Within r2SCAN+rVV10, Na+Ga co-substituted rocksalt ZnO (cation-site fractions: 4.17% Na, 4.17% Ga) (no applied stress, one SQS realization with cell contents Zn$_{44}$Na$_2$Ga$_2$O$_{48}$) (remark: not checked against measurements) is found to have a lattice constant a of 4.260 Å. Within GGA-PBEsol, polar orthorhombic (Pca21) ZrO2 with Ho on 6.25% of the cation sites and compensating vacancies on 1.56% of the O sites (stress-free, one quasi-random Zr30Ho2O63 cell) (remark: not checked against measurements) is found to have a lattice constant a of 5.267 Å, a lattice constant b of 5.066 Å and a lattice constant c of 5.099 Å. Within r2SCAN+rVV10, La-doped rutile TiO$_2$ with 2 La replacing Ti and 1 O vacancy per 8 formula units ((110) film commensurately strained to a SnO$_2$ substrate, minimum-energy configuration among those examined, P1, ideal rutile axes ordered a ≤ b) (remark: not checked against measurements; the rutile cell is probably only metastable; the rutile cell is partly reconstructed; for one orientation of the dopants; the film keeps a shear from its dopants' order) is found to have a lattice constant a of 4.860 Å, a lattice constant b of 4.981 Å and a lattice constant c of 3.230 Å. planar-constrained hexagonal h-AlN with 12.5% of the cations replaced by Zn and 12.5% by Ge (no applied stress, one SQS realization with cell contents Al$_{36}$Zn$_6$Ge$_6$N$_{48}$) was studied in DFT-LDA (remark: not checked against measurements), where its lattice constant a equals 3.286 Å and its lattice constant c equals 4.226 Å.